Computed values

r2SCAN+rVV10, for the best-conducting or the mean polarisation predicts that Cr2VTe4 [C2/m] (remark: above a zero of ε1 at 0.41 eV that is too damped to count) has an energy of the lowest plasmon for the best-conducting or the mean polarisation of 17.63 eV.
r2SCAN, for the best-conducting or the mean polarisation predicts that Co4GaGe3 [R3] (remark: above a zero of ε1 at 0.48 eV that is too damped to count) has an energy of the lowest plasmon for the best-conducting or the mean polarisation of 19.40 eV.
r2SCAN, for the best-conducting or the mean polarisation predicts that Fe8Al3 [R-3m] (remark: above a zero of ε1 at 5.37 eV that is too damped to count) has an energy of the lowest plasmon for the best-conducting or the mean polarisation of 17.10 eV.
r2SCAN, for the best-conducting or the mean polarisation gives La2CF [R-3m] (remark: above a zero of ε1 at 1.53 eV that is too damped to count) an energy of the lowest plasmon for the best-conducting or the mean polarisation of 10.09 eV.
r2SCAN, for the best-conducting or the mean polarisation predicts that Ti4NbN4 [I4/m] (remark: above a zero of ε1 at 4.08 eV that is too damped to count) has an energy of the lowest plasmon for the best-conducting or the mean polarisation of 15.91 eV.
r2SCAN, for the best-conducting or the mean polarisation predicts that CuMn2Te4 [Fd-3m] (remark: above a zero of ε1 at 1.58 eV that is too damped to count) has an energy of the lowest plasmon for the best-conducting or the mean polarisation of 16.46 eV.
r2SCAN, for the best-conducting or the mean polarisation predicts that HfGeS [P4/nmm] (remark: above a zero of ε1 at 1.19 eV that is too damped to count) has an energy of the lowest plasmon for the best-conducting or the mean polarisation of 20.02 eV.
r2SCAN, for the best-conducting or the mean polarisation predicts that MnP-type NiSi [Pnma] (remark: above a zero of ε1 at 1.29 eV that is too damped to count) has an energy of the lowest plasmon for the best-conducting or the mean polarisation of 20.93 eV.
r2SCAN, for the best-conducting or the mean polarisation predicts that NdAu6Si2 [P4/mmm] (remark: above a zero of ε1 at 6.25 eV that is too damped to count) has an energy of the lowest plasmon for the best-conducting or the mean polarisation of 12.12 eV.
r2SCAN, for the best-conducting or the mean polarisation gives Mn8Co [I4/mmm] (remark: above a zero of ε1 at 1.32 eV that is too damped to count) an energy of the lowest plasmon for the best-conducting or the mean polarisation of 14.37 eV.
r2SCAN, for the best-conducting or the mean polarisation gives LiY12Co6 [Im-3] (remark: above a zero of ε1 at 0.38 eV that is too damped to count) an energy of the lowest plasmon for the best-conducting or the mean polarisation of 12.59 eV.
r2SCAN+rVV10, for the best-conducting or the mean polarisation predicts that La2Sn3Bi3 [Pmmm] has an energy of the lowest plasmon for the best-conducting or the mean polarisation of 13.42 eV.
r2SCAN, for the best-conducting or the mean polarisation gives HoGeSi [Cmcm] (remark: above a zero of ε1 at 3.13 eV that is too damped to count) an energy of the lowest plasmon for the best-conducting or the mean polarisation of 15.86 eV.
r2SCAN, for the best-conducting or the mean polarisation predicts that Pr4GaGe3 [Pmm2] (remark: above a zero of ε1 at 1.21 eV that is too damped to count) has an energy of the lowest plasmon for the best-conducting or the mean polarisation of 13.70 eV.
r2SCAN+rVV10, for the best-conducting or the mean polarisation predicts that YCo2Si2 [I4/mmm] (remark: above a zero of ε1 at 1.94 eV that is too damped to count) has an energy of the lowest plasmon for the best-conducting or the mean polarisation of 17.45 eV.
r2SCAN, for the best-conducting or the mean polarisation gives TbZnSn [P63/mmc] (remark: above a zero of ε1 at 0.47 eV that is too damped to count) an energy of the lowest plasmon for the best-conducting or the mean polarisation of 13.78 eV.
r2SCAN, for the best-conducting or the mean polarisation predicts that Fe6IrSi [P4/mmm] (remark: above a zero of ε1 at 7.28 eV that is too damped to count) has an energy of the lowest plasmon for the best-conducting or the mean polarisation of 17.64 eV.
PBEsol, for the best-conducting or the mean polarisation gives Tm6Ni2Sn [Immm] (wavelength: 633, thickness: 10) (remark: above a zero of ε1 at 1.43 eV that is too damped to count) an energy of the lowest plasmon for the best-conducting or the mean polarisation of 13.86 eV.
r2SCAN, for the best-conducting or the mean polarisation gives Nd3CuO [Cmcm] (remark: above a zero of ε1 at 0.92 eV that is too damped to count) an energy of the lowest plasmon for the best-conducting or the mean polarisation of 11.98 eV.
r2SCAN, for the best-conducting or the mean polarisation predicts that Nb3Pd [Cmmm] has an energy of the lowest plasmon for the best-conducting or the mean polarisation of 11.98 eV.
r2SCAN+rVV10, for the best-conducting or the mean polarisation gives Sc3S4 [C2/m] an energy of the lowest plasmon for the best-conducting or the mean polarisation of 1.33 eV.
r2SCAN, for the best-conducting or the mean polarisation predicts that V4SiC2 [Cmcm] (remark: above a zero of ε1 at 0.21 eV that is too damped to count) has an energy of the lowest plasmon for the best-conducting or the mean polarisation of 21.97 eV.
r2SCAN+rVV10, for the best-conducting or the mean polarisation gives In4SbTe3 [Pm-3m] (remark: above a zero of ε1 at 1.38 eV that is too damped to count) an energy of the lowest plasmon for the best-conducting or the mean polarisation of 14.08 eV.
r2SCAN, for the best-conducting or the mean polarisation predicts that BaPtGe3 [I4mm] (remark: above a zero of ε1 at 2.08 eV that is too damped to count) has an energy of the lowest plasmon for the best-conducting or the mean polarisation of 12.93 eV.
r2SCAN, for the best-conducting or the mean polarisation predicts that Lu5Co2B6 [R-3m] (remark: above a zero of ε1 at 0.47 eV that is too damped to count) has an energy of the lowest plasmon for the best-conducting or the mean polarisation of 17.76 eV.
r2SCAN, for the best-conducting or the mean polarisation gives Ca5Si7 [Cmcm] (remark: above a zero of ε1 at 1.84 eV that is too damped to count) an energy of the lowest plasmon for the best-conducting or the mean polarisation of 13.97 eV.
r2SCAN+rVV10, for the best-conducting or the mean polarisation gives Er6Ga2Al [Pnma] (wavelength: 633, thickness: 10) (remark: above a zero of ε1 at 0.76 eV that is too damped to count) an energy of the lowest plasmon for the best-conducting or the mean polarisation of 13.75 eV.
r2SCAN, for the best-conducting or the mean polarisation gives Sr4Nb3O10 [Pbca] (wavelength: 633, thickness: 10) an energy of the lowest plasmon for the best-conducting or the mean polarisation of 2.05 eV.
r2SCAN, for the best-conducting or the mean polarisation gives Nb6RhAu [Pm-3] (remark: above a zero of ε1 at 0.88 eV that is too damped to count) an energy of the lowest plasmon for the best-conducting or the mean polarisation of 15.60 eV.
r2SCAN+D4, for the best-conducting or the mean polarisation predicts that TiTeS [P3m1] (remark: above a zero of ε1 at 0.29 eV that is too damped to count) has an energy of the lowest plasmon for the best-conducting or the mean polarisation of 5.86 eV.
r2SCAN+rVV10, for the best-conducting or the mean polarisation predicts that Ba3GaO [Pm-3m] (remark: above a zero of ε1 at 1.19 eV that is too damped to count) has an energy of the lowest plasmon for the best-conducting or the mean polarisation of 6.24 eV.
r2SCAN, for the best-conducting or the mean polarisation gives Heusler Co2TiSn [Fm-3m] (remark: above a zero of ε1 at 0.59 eV that is too damped to count) an energy of the lowest plasmon for the best-conducting or the mean polarisation of 15.62 eV.